Task: estimate the HSE06 ΔSCF on r2SCAN+rVV10 geometries result for an O atom (in ClMoO2; bonded to Mo, and to In of the surface; one of 2 alike) of reacted MoO2Cl2 (split into ClMoO2 (on In and O) and Cl (on In)) on clean In₂O₃(111) (bixbyite, space group Ia-3) (coverage 0.56 per nm²) (remark: its lab check passed, but had no case like this; other products may be lower).
Answer: oxygen 1s ionisation energy referred to the adsorbate-free surface's vacuum level after calibration against a single measured line 536.51 eV and O 1s CLS relative to the substrate component 1.61 eV

Task: estimate the rev-vdW-DF2//r2SCAN+rVV10 result for the removal of one surface atom as MoF6(g) on initially bare Mo(100), after adsorbing 30.3 F per nm² (0.79 nm² cell) (remark: not checked against measurements; a rebuilt layer, which a real surface needn't reach; an upper bound; its electronic state is in doubt; r2SCAN+rVV10's magnetism here may be an artefact).
Answer: ΔE_removal at the most favorable site found, with any ligands drawn from the surface 1.88 eV

Q: What does hybrid DFT (HSE06) give for a-Al₂O₃/a-InGaZnO₄ interface with a nearby oxygen vacancy (3.9 Å into the amorphous InGaZnO4 from interface 2, at a site bonded to 3 Ga + 1 Zn) (remark: one site in one model; shallow levels aren't counted; a lower structure may be missing)?
A: The stable charge state q for any E_F in the a-InGaZnO₄ gap is 2 e.

Task: estimate the r2SCAN+rVV10 result for Al_S defect in a free-standing 2H-WS₂ monolayer (remark: not checked against measurements).
Answer: formation energy when neutral (from fcc Al and α-S) 4.24 eV

Q: What does RPBE//r2SCAN+rVV10 give for the reaction Zr* + 4 F* + Zn(C2H5)2(g) → ZrF3(C2H5)(g) + ZnF(C2H5)(g) at the added Zr atom (originally bonded to 6 F) on β-ZrF₄(100) with one ZrF₄ adunit (1.54 nm² cell) (remark: r2SCAN+rVV10 missed its lab check on which materials etch)?
A: The overall reaction energy per removed atom is 0.93 eV.

Task: estimate the HSE06+rVV10 on r2SCAN+rVV10 geometries result for Sb (single atom) / free-standing pristine 1L 1T-SnS₂ (remark: the same calculation in r2SCAN+rVV10 missed its lab check; may not be converged).
Answer: adsorption energy at the most stable site, relative to the isolated atom (positive = bound) 0.94 eV and transition-state energy relative to the isolated atom, for passage through the sheet 2.32 eV

Q: What does r2SCAN+rVV10 give for AlMe2Cl on clean Pd(111) (coverage 0.95 per nm², intact) (remark: this method missed its lab check; partly dissociated, with a bond stretched by over 18%; counts from the monomer, though the vapour can be largely dimers)?
A: The E_ads (negative for stable adsorption) is -2.26 eV.

Q: What does transition-state theory on rev-vdW-DF2//r2SCAN+rVV10 give for MoCl5 adsorbed on a full inhibitor layer of acetic acid (bound by AcOH → C2H3O2* + ½ H2; 7.2 per nm²), less one molecule per cell, on pristine Pt(111) (1.67 nm² cell, gas at 10 Pa) (remark: not checked against measurements; each molecule is taken to wait as the bound ion; the adsorbed precursor is ionized, so this holds only at about one per cell; with estimated vibrations)?
A: The log10 of the equilibrium fractional coverage by the intact molecule at 400 °C, ignoring reactions is -4.4.

Q: What does ωB97M-V without VV10//ωB97X-D3(BJ) give for gaseous CFClBr2 (name: dibromochlorofluoromethane)?
A: The net dipole moment is 0.54 D and the rotationally averaged electronic polarisability in the static limit is 10.7 Å^3.

Q: What does r2SCAN+rVV10//rev-vdW-DF2 give for the reaction Si₂H₆* + F* → SiH₃SiH₂* + HF* on Si-terminated Mo₃Si(110) (remark: the same calculation in rev-vdW-DF2 missed its lab check; an adsorbate has partly split)?
A: The E_a relative to separately adsorbed reactants is 1.32 eV.

Q: What does hybrid DFT (HSE06) give for gallium incorporated on the aluminum sublattice (Ga_Al) in alpha-alumina (R3̄c, rhombohedral) (charge +1, spin 1/2, about C1 symmetry, nucleus: Al with 6 O at 1.85 to 1.97 Å, 3.33 Å from the atom with the most spin) (remark: the isotropic part lacks core polarization)?
A: The isotropic hyperfine parameter a for ²⁷Al is -9.01 MHz and the axial part b of the aluminum-27 hyperfine interaction (A∥ = A_iso + 2b) is 0.65 MHz.

Task: estimate the HSE06 ΔSCF on r2SCAN+rVV10 geometries result for a C atom (bonded to 2 C and N) of intact adsorbed aniline on bare AlN(101̄0) surface (coverage 1.08 per nm²) (remark: its lab check passed, but had no case like this; less sure, as electrons probably drifted into a level that the hole pulls down).
Answer: carbon 1s ionisation energy referred to the adsorbate-free surface's vacuum level after calibration against a single measured line 291.66 eV

Task: estimate the transition-state theory on r2SCAN+rVV10 result for the reaction O-H* + Ru(cymene)(chd) → O-Ru(cymene)(chd·H)* (Ru(cymene)(chd) = (1,3-cyclohexadiene)(p-cymene)ruthenium) at a full inhibitor layer of bis(dimethylamino)dimethylsilane (bound by SiMe2(NMe2)2 + H* → SiC4H12N* + C2H7N; 2.1 per nm²), less one molecule per cell, on amorphous SiO₂ surface with an OH density of 4.1 nm⁻² (1.45 nm² cell, gas at 10 Pa) (remark: not checked against measurements; one patch of a glass that a learned potential made; the reference layer relaxed to a lower form; the slab has a lower form; with estimated vibrations).
Answer: Arrhenius activation energy of the surface reaction starting from the adsorbed state at 250 °C 0.92 eV, log10 of the forward prefactor in s⁻¹ at 250 °C, with the adsorbed state as the initial state 12.0, base-10 logarithm of the unimolecular rate constant from the adsorbed state in s⁻¹ at 250 °C 3.1, log10 k_r (reverse reaction, k_r in s⁻¹) at 250 °C 11.2 and log10 of forward reaction events per site per second at 250 °C, disregarding the reverse reaction -3.7

Task: estimate the a mean-field microkinetic model on r2SCAN+rVV10//rev-vdW-DF2 (worse than guessing on published processes) result for thermal ALD of WSi₂ on the Si-terminated (112) face of WSi₂ in its tetragonal structure (WOF₄ pulse, then SiH₄ pulse, then H₂ pulse) (doses: 10 Pa for 2 s then 100 Pa for 10 s then 100 Pa for 10 s, with 5 s purges) (remark: this model missed its lab check; some by-products' volatility is assumed; saturation is unsure, as dense layers rebuild the surface; no growth of WSi2, with solid SiO2 favoured; that may be false, as this functional puts deposition too far uphill).
Answer: net growth per cycle (GPC) of Si at 100 °C 0.00 atoms/nm², net growth per cycle (GPC) of W at 100 °C 0.00 atoms/nm², net growth per cycle (GPC) of Si at 400 °C 0.00 atoms/nm² and net growth per cycle (GPC) of W at 400 °C 0.00 atoms/nm²

Q: What does scalar-relativistic r2SCAN give for the isolated neutral O–Cu diatomic system (lowest electronic state found, spin-unrestricted)?
A: The expectation value of the total spin-squared operator S² at r = 1.5 Å is 0.76.

Task: estimate the HSE06 on r2SCAN geometries result for a Ga atom (with a share of the trapped electrons; neighbours O at 1.86, 1.91 and 1.93 Å; nearest metal Ga at 2.43 Å; 2.97 Å from the defect) at interstitial H (charge -1; as a hydroxyl; nearest metals Ga at 2.4 Å, In at 2.6 Å, Ga at 2.9 Å, Ga at 3.0 Å and Ga at 3.1 Å) in amorphous indium-gallium oxide (1:1 In:Ga) (remark: such values missed their lab check; a learned potential made the glass; metals trap two of the electrons, and in HSE06 such forms are almost never as stable as charge +1; includes a lasting rearrangement of the glass; the sign means little, as η is near 1).
Answer: ⁷¹Ga quadrupolar coupling constant C_Q 17.5 MHz and EFG asymmetry parameter η 0.95